DFT results

transition-state theory on rev-vdW-DF2//r2SCAN+rVV10 run on bare TiN(100), MoCl5 adsorbed on a full inhibitor layer of 1,3-diisopropylimidazol-2-ylidene (bound by IiPr → C9H15N2* + ½ H2; 1.7 per nm²), less one molecule per cell,, 1.78 nm² cell, gas at 10 Pa (remark: not checked against measurements; its electronic state is in doubt; with estimated vibrations) finished: log10(θ) at adsorption-desorption equilibrium for the intact molecule, 400 °C, reactions ignored = 0.0
r2SCAN+rVV10 run on a-Si₃N₄ with 4.3 NH₂/nm² and 4.3 NH/nm², reaction N-H* + Ru(EtCp)2 → N-Ru(EtCp)* + EtCpH (Ru(EtCp)2 = bis(ethylcyclopentadienyl)ruthenium) at a full inhibitor layer of (3-aminopropyl)triethoxysilane (bound by APTES → SiC9H22NO3* + H*; 1.7 per nm²), less one molecule per cell,, in-plane cell area 1.16 nm² (remark: an unconfirmed saddle; one patch of a glass that a learned potential made; the slab has a lower form) finished: atoms-in-molecules (AIM) charge of the reacting N atom at the transition state = -1.63 e, atoms-in-molecules (AIM) charge of the reacting H atom at the transition state = 0.29 e, atoms-in-molecules (AIM) charge of the reacting Ru atom at the transition state = 0.81 e, atoms-in-molecules (AIM) charge of the reacting C atom at the transition state = -0.16 e
transition-state theory on r2SCAN+rVV10 run on bare Ru(0001), reaction [C6H5S]* + Hf(NMe2)4 → NMe2* + [C6H5S]Hf(NMe2)3* (Hf(NMe2)4 = tetrakis(dimethylamido)hafnium) at a full inhibitor layer of benzenethiol (bound by PhSH → C6H5S* + ½ H2; 1.9 per nm²), 1.57 nm² cell, gas at 10 Pa (remark: not checked against measurements; from a constrained structure, not a true saddle; the product can fall back, so it assumes a further step that takes 1 s; with estimated vibrations) finished: log10 of net reaction events per site per second at 150 °C, disregarding competing reactions = -16.9, log10 of net reaction events per site per second at 250 °C, disregarding competing reactions = -17.5, log10 of net reaction events per site per second at 350 °C, disregarding competing reactions = -17.8
r2SCAN+rVV10 run on disordered RuO2 layer on Ru(0001), with 3.8 OH per nm² (a model of ruthenium's native oxide), carrying the product of O-H* + MoO2Br2 → O-MoO2Br* + HBr, H2 adsorbed, in-plane cell area 1.57 nm² (remark: one patch of a glass that a learned potential made) finished: change in the cell's dipole moment on adsorption (positive if its positive end points outward) = 0.02 e Å, adsorbate-induced work function shift = -0.02 eV, adsorption-energy ZPE correction = 0.06 eV, harmonic ΔS of adsorption at 250 °C and 1 bar = -72 J/(mol K)
transition-state theory on optB88-vdW//r2SCAN+rVV10 run on bare Co(0001), reaction [C4H9S]* + MoCl5 → Cl* + [C4H9S]MoCl4 at a full inhibitor layer of butanethiol (bound by BuSH → C4H9S* + ½ H2; 6.1 per nm²), 1.47 nm² cell, gas at 10 Pa (remark: not checked against measurements; a higher saddle may lie on the way; an inhibitor lifts off the surface, over an unknown barrier; from a constrained structure, not a true saddle; includes a rearrangement of the surface; the adsorbed precursor is ionized, so this holds only at about one per cell; the top may be a constrained point on the way into the layer; with estimated vibrations) finished: Arrhenius activation energy E_a with the adsorbed state as initial state, T = 400 °C = 2.91 eV, log10[k(400 °C)/s⁻¹] for the adsorbed precursor state reacting = -9.7
transition-state theory on optB88-vdW//r2SCAN+rVV10 run on clean amorphous HfO₂, tetrakis(dimethylamido)hafnium adsorbed on a full inhibitor layer of aniline (bound by aniline → C6H6N* + H*; 1.7 per nm²), less one molecule per cell,, in-plane cell area 1.19 nm² (remark: not checked against measurements; one patch of a glass that a learned potential made; the reference layer relaxed to a lower form; with estimated vibrations) finished: molecular desorption activation energy from the local Arrhenius slope at 250 °C = 2.89 eV, log10[k_des,mol (s⁻¹)] at 150 °C = -11.5, log10[k_des,mol (s⁻¹)] at 250 °C = -4.9, log10[k_des,mol (s⁻¹)] at 350 °C = -0.4
transition-state theory on r2SCAN+rVV10 run on wurtzite-type CoO(0001) surface with a bridging OH coverage of 5.7 nm⁻² (model of the native oxide of Co), reaction O-H* + MoO2Cl2 → O-MoO2Cl* + HCl at a full inhibitor layer of butylphosphonic acid (bound by BuPO3H2 → PC4H10O3* + H*; 2.8 per nm²), less one molecule per cell,, 1.40 nm² supercell, gas pressure 10 Pa (remark: not checked against measurements; with estimated vibrations) finished: Arrhenius activation energy E_a with the adsorbed state as initial state, T = 400 °C = 0.75 eV, log10(A / s⁻¹) for the reaction from the adsorbed state at 400 °C = 12.4, log10[k(400 °C)/s⁻¹] for the adsorbed precursor state reacting = 6.8, decadic logarithm of the reverse reaction rate constant, k in s⁻¹, at 400 °C = 11.5, log10 of the probability of reaction per gas-surface collision at 400 °C = 0.0
transition-state theory on optB88-vdW//r2SCAN+rVV10 run on α-cristobalite SiO₂(101) surface with 4.9 OCH₃ groups per nm², reaction OMe* + RuO4 → RuO4(OMe)* (bound by one of its O in the place of that OMe), 1.63 nm² supercell, gas pressure 10 Pa (remark: r2SCAN+rVV10 missed its lab check on sticking probabilities; with estimated vibrations) finished: log10[k(250 °C)/s⁻¹] for the adsorbed precursor state reacting = -0.4